1. bismuth sodium titanate (space group P4mm), neutral native O interstitial, 30-atom simulation cell, with respect to the elemental phases: GGA-PBEsol energy of formation 0.66 eV
2. IrCoGe4 (space group P4/mmm), (101) surface, 13.3 Å film: OFR2 (remark: doubtful: it includes the strain energy of another functional's geometry) surface energy γ 0.94 J/m2